Task: estimate the HSE06 on r2SCAN geometries result for an O atom (bonded to 3 Ga; 2.62 Å from the defect) at an O vacancy holding two H (charge +2; as one H on metal and a hydroxyl; the missing O was bonded to 1 In and 3 Ga; nearest metals Ga at 1.9 Å, Ga at 2.2 Å, Ga at 2.3 Å, In at 2.5 Å and Ga at 3.6 Å) in amorphous In-Ga oxide (In:Ga = 1:5) (remark: such values missed their lab check; a learned potential made the glass).
Answer: quadrupole coupling C_Q of ¹⁷O 6.36 MHz

Q: What does HSE06 on r2SCAN geometries give for an O atom (bonded to 4 In; 3.09 Å from the defect) at interstitial H (charge -1; as a hydroxyl; nearest metals In at 2.6 Å, In at 2.6 Å, Zn at 2.7 Å, In at 2.8 Å and In at 2.8 Å) in In-Ga-Zn oxide (amorphous, 4:1:1 metal atomic ratio) (remark: such values missed their lab check; a learned potential made the glass; metals trap two of the electrons, and in HSE06 such forms are almost never as stable as charge +1)?
A: The quadrupole coupling C_Q of ¹⁷O is 2.77 MHz.

Q: What does r2SCAN meta-GGA give for an O atom (bonded to 2 In and 1 Ga at 1.88 to 2.09 Å) in amorphous In-Ga-O with In:Ga = 1:1 (quenched sample no. 1, free of defects) (remark: such values missed their lab check; a learned potential made the glass; the sign means little, as η is near 1)?
A: The quadrupole coupling C_Q of ¹⁷O is 4.98 MHz and the field-gradient asymmetry η is 0.93.

Q: What does HSE06 on r2SCAN geometries give for an O atom (bonded to 1 Ga and 2 Zn; 2.27 Å from the defect) at an O vacancy holding one H (charge +1; as H on metal; the missing O was bonded to 3 Ga and 1 Zn; nearest metals Ga at 2.1 Å, Zn at 2.2 Å, Ga at 2.4 Å, Ga at 2.5 Å and Ga at 3.1 Å) in InGaZnO$_{4}$ (amorphous, low density, 5.53 g/cm³) (remark: such values missed their lab check; a learned potential made the glass; the structure isn't a minimum in HSE06)?
A: The quadrupole coupling C_Q of ¹⁷O is 4.89 MHz.

Q: What does LAK on r2SCAN geometries give for an O atom (bonded to 1 In and 3 Zn; 3.94 Å from the defect) at an O vacancy (charge +2; the missing O was bonded to 1 In, 1 Ga and 2 Zn; nearest metals Zn at 2.3 Å, In at 2.7 Å, Zn at 2.7 Å, Ga at 2.9 Å and Ga at 3.3 Å) in In-Ga-Zn oxide (amorphous, 3:1:2 metal atomic ratio) (remark: such values missed their lab check; a learned potential made the glass)?
A: The quadrupole coupling C_Q of ¹⁷O is 1.89 MHz.

Task: estimate the r2SCAN meta-GGA result for an O atom (bonded to 3 Ga at 1.83 to 1.87 Å) in amorphous Ga-Zn oxide (Ga:Zn = 2:1) (defect-free, quenched sample 2) (remark: such values missed their lab check; a learned potential made the glass).
Answer: quadrupole coupling C_Q of ¹⁷O 5.55 MHz and field-gradient asymmetry η 0.34

Q: What does r2SCAN meta-GGA give for an O atom (bonded to 2 In and 1 Ga; 2.93 Å from the defect) at an O vacancy holding two H (charge 0; as two H on metals; the missing O was bonded to 3 In; nearest metals In at 1.7 Å, In at 2.3 Å, In at 2.3 Å, In at 3.1 Å and In at 3.6 Å) in In-Ga-Zn oxide (amorphous, 10:1:1 metal atomic ratio) (remark: such values missed their lab check; a learned potential made the glass)?
A: The quadrupole coupling C_Q of ¹⁷O is 4.83 MHz and the field-gradient asymmetry η is 0.62.

Task: estimate the LAK on r2SCAN geometries result for an O atom (bonded to 3 In; 3.92 Å from the defect) at an O vacancy (charge 0; the missing O was bonded to 4 In; nearest metals In at 1.9 Å, In at 2.1 Å, In at 2.3 Å, In at 3.0 Å and Ga at 3.2 Å) in amorphous In-Ga-O with In:Ga = 3:1 (remark: such values missed their lab check; a learned potential made the glass; it may ionize in a larger cell).
Answer: quadrupole coupling C_Q of ¹⁷O 3.61 MHz

Q: What does HSE06 on r2SCAN geometries give for an O atom (bonded to 2 In and 2 Zn; 2.63 Å from the defect) at interstitial H (charge -1; as H on metal; nearest metals Zn at 1.7 Å, In at 2.0 Å, In at 3.0 Å, Zn at 3.1 Å and In at 3.5 Å) in In-Ga-Zn oxide (amorphous, 5:1:3 metal atomic ratio) (remark: such values missed their lab check; a learned potential made the glass; usually not the lowest form at this charge)?
A: The quadrupole coupling C_Q of ¹⁷O is -3.10 MHz.

Q: What does HSE06 on r2SCAN geometries give for an O atom (of a hydroxyl; neighbours Zn at 1.97 Å (which has 4 O), Zn at 2.07 Å (4 O), Zn at 2.15 Å (4 O); H at 1.006 Å; 1.01 Å from the defect) at interstitial H (charge +1; as a hydroxyl; nearest metals Zn at 2.4 Å, Zn at 2.5 Å, Zn at 2.6 Å, In at 2.7 Å and Zn at 2.8 Å) in amorphous In-Zn-O with In:Zn = 1:3 (remark: such values missed their lab check; a learned potential made the glass; includes a lasting rearrangement of the glass)?
A: The quadrupole coupling C_Q of ¹⁷O is -4.29 MHz and the field-gradient asymmetry η is 0.38.

Task: estimate the r2SCAN meta-GGA result for an O atom (bonded to 3 In; 3.87 Å from the defect) at an O vacancy (charge +2; the missing O was bonded to 1 In and 3 Zn; nearest metals Zn at 2.0 Å, Zn at 2.0 Å, Zn at 2.3 Å, In at 2.7 Å and In at 3.3 Å) in amorphous In-Zn oxide (In:Zn = 2:1) (remark: such values missed their lab check; a learned potential made the glass).
Answer: quadrupole coupling C_Q of ¹⁷O 3.69 MHz and field-gradient asymmetry η 0.67

Task: estimate the LAK on r2SCAN geometries result for an O atom (bonded to 1 In and 2 Ga; 2.75 Å from the defect) at an O vacancy (charge +2; the missing O was bonded to 1 In and 3 Ga; nearest metals Ga at 2.2 Å, In at 2.3 Å, Ga at 2.5 Å, Ga at 2.6 Å and Ga at 3.0 Å) in In-Ga-Zn oxide (amorphous, 1:3:2 metal atomic ratio) (remark: such values missed their lab check; a learned potential made the glass).
Answer: quadrupole coupling C_Q of ¹⁷O 4.72 MHz

Task: estimate the HSE06 on r2SCAN geometries result for an O atom (bonded to 2 Ga and 1 Zn; 3.96 Å from the defect) at an O vacancy (charge +2; the missing O was bonded to 4 In; nearest metals In at 2.1 Å, In at 2.2 Å, In at 2.6 Å, In at 2.9 Å and In at 3.5 Å) in In-Ga-Zn oxide (amorphous, 2:1:1 metal atomic ratio) (remark: such values missed their lab check; a learned potential made the glass).
Answer: quadrupole coupling C_Q of ¹⁷O 3.94 MHz

Task: estimate the r2SCAN meta-GGA result for an O atom (bonded to 3 In; 3.37 Å from the defect) at an O vacancy holding two H (charge 0; as two H on metals; the missing O was bonded to 4 In; nearest metals In at 2.0 Å, In at 2.1 Å, In at 2.9 Å, In at 3.2 Å and In at 3.6 Å) in amorphous In$_{2}$O$_{3}$ (a-In$_{2}$O$_{3}$) (remark: such values missed their lab check; a learned potential made the glass; the structure isn't a minimum in HSE06).
Answer: quadrupole coupling C_Q of ¹⁷O 6.01 MHz and field-gradient asymmetry η 0.27

Task: estimate the LAK on r2SCAN geometries result for an O atom (bonded to 2 In and 2 Ga; 3.49 Å from the defect) at an O vacancy (charge 0; the missing O was bonded to 3 In; nearest metals In at 1.9 Å, In at 1.9 Å, In at 2.0 Å, Ga at 3.5 Å and In at 3.8 Å) in amorphous In-Ga-Zn oxide (In:Ga:Zn = 3:1:1) (remark: such values missed their lab check; a learned potential made the glass).
Answer: quadrupole coupling C_Q of ¹⁷O 4.00 MHz

Task: estimate the r2SCAN meta-GGA result for an O atom (bonded to 4 Zn; to 3 Zn without the defect; 2.48 Å from the defect) at interstitial H (charge +1; as a hydroxyl; nearest metals Zn at 2.4 Å, Zn at 2.6 Å, Zn at 2.6 Å, Zn at 2.6 Å and Zn at 2.7 Å) in amorphous Ga-Zn-O with Ga:Zn = 1:5 (remark: such values missed their lab check; a learned potential made the glass).
Answer: quadrupole coupling C_Q of ¹⁷O -3.09 MHz and field-gradient asymmetry η 0.12

Task: estimate the HSE06 on r2SCAN geometries result for an O atom (bonded to 4 Zn; 3.31 Å from the defect) at an O vacancy holding two H (charge +2; as one H on metal and a hydroxyl; the missing O was bonded to 2 Ga and 1 Zn; nearest metals Ga at 1.8 Å, Ga at 1.9 Å, Zn at 2.3 Å, Zn at 2.7 Å and Zn at 3.6 Å) in amorphous Ga-Zn-O with Ga:Zn = 1:2 (remark: such values missed their lab check; a learned potential made the glass).
Answer: quadrupole coupling C_Q of ¹⁷O 3.82 MHz

Q: What does HSE06 on r2SCAN geometries give for an O atom (bonded to 4 Zn; 2.47 Å from the defect) at interstitial H (charge -1; as H on metal; nearest metals In at 1.8 Å, Zn at 2.3 Å, Zn at 2.7 Å, Zn at 2.9 Å and Zn at 3.0 Å) in amorphous In-Zn-O with In:Zn = 1:1 (remark: such values missed their lab check; a learned potential made the glass; usually not the lowest form at this charge; includes a lasting rearrangement of the glass)?
A: The quadrupole coupling C_Q of ¹⁷O is -3.15 MHz.

Task: estimate the LAK on r2SCAN geometries result for an O atom (bonded to 3 Ga; 3.51 Å from the defect) at interstitial H (charge -1; as a hydroxyl; nearest metals Zn at 2.4 Å, Zn at 2.5 Å, Zn at 2.6 Å, Ga at 2.6 Å and Zn at 3.0 Å) in amorphous In-Ga-Zn oxide (In:Ga:Zn = 1:3:6) (remark: such values missed their lab check; a learned potential made the glass; metals trap two of the electrons, and in HSE06 such forms are almost never as stable as charge +1; includes a lasting rearrangement of the glass).
Answer: quadrupole coupling C_Q of ¹⁷O 5.57 MHz

Task: estimate the LAK on r2SCAN geometries result for an O atom (bonded to 4 Zn; 3.27 Å from the defect) (the higher in coupling of 2 such) at an O vacancy (charge +2; the missing O was bonded to 4 Zn; nearest metals Zn at 1.9 Å, Zn at 2.3 Å, Zn at 2.3 Å, Zn at 2.6 Å and Zn at 3.1 Å) in amorphous In-Zn-O with In:Zn = 1:5 (remark: such values missed their lab check; a learned potential made the glass).
Answer: quadrupole coupling C_Q of ¹⁷O -1.45 MHz

Task: estimate the LAK on r2SCAN geometries result for an O atom (bonded to 1 In, 1 Ga and 1 Zn at 1.88 to 2.15 Å) in amorphous In-Ga-Zn oxide (In:Ga:Zn = 5:1:6) (defect-free, quenched sample 4) (remark: such values missed their lab check; a learned potential made the glass; the sign means little, as η is near 1).
Answer: quadrupole coupling C_Q of ¹⁷O 4.28 MHz

Task: estimate the r2SCAN meta-GGA result for an O atom (bonded to 2 Ga and 2 Zn at 1.85 to 2.46 Å) in amorphous Ga-Zn-O with Ga:Zn = 1:1 (quenched sample no. 1, free of defects) (remark: such values missed their lab check; a learned potential made the glass).
Answer: quadrupole coupling C_Q of ¹⁷O -2.96 MHz and field-gradient asymmetry η 0.73

Task: estimate the r2SCAN meta-GGA result for an O atom (bonded to 2 In and 1 Ga; 3.67 Å from the defect) at interstitial H (charge +1; as a hydroxyl; nearest metals Zn at 2.4 Å, Zn at 2.5 Å, Ga at 2.6 Å, In at 2.7 Å and In at 2.8 Å) in In-Ga-Zn oxide (amorphous, 4:2:3 metal atomic ratio) (remark: such values missed their lab check; a learned potential made the glass).
Answer: quadrupole coupling C_Q of ¹⁷O 5.07 MHz and field-gradient asymmetry η 0.24

Task: estimate the LAK on r2SCAN geometries result for an O atom (bonded to 3 Ga; 2.66 Å from the defect) at interstitial H (charge -1; as a hydroxyl; nearest metals Ga at 2.4 Å, Ga at 2.4 Å, Ga at 2.4 Å, Ga at 2.5 Å and Ga at 2.8 Å) in In-Ga-Zn oxide (amorphous, 1:4:1 metal atomic ratio) (remark: such values missed their lab check; a learned potential made the glass; it may ionize in a larger cell; metals trap two of the electrons, and in HSE06 such forms are almost never as stable as charge +1).
Answer: quadrupole coupling C_Q of ¹⁷O 5.59 MHz